compound	symmetry	system	method	remark	¹⁸¹Ta principal hyperfine constant of smallest magnitude [MHz]	A(¹⁸¹Ta) principal component (intermediate in magnitude) [MHz]	largest-magnitude principal value of A(¹⁸¹Ta) [MHz]
HfO2	Pca21	Ta on Hf's site, charge 0, spin 1/2, about C1 symmetry, nucleus: Ta with 7 O at 2.02 to 2.25 Å, part of the defect and with the most spin	hybrid DFT (HSE06)	transition-metal guests' couplings missed their lab check; much of the isotropic part may be the PAW potential's error; the PAW potential made test molecules' isotropic parts too large; the electron may be partly the host's own; the orbital term is left out, and may be large; the isotropic part lacks core polarization; in a test radical the isotropic part was over 25% off the all-electron value	-357	-445	-630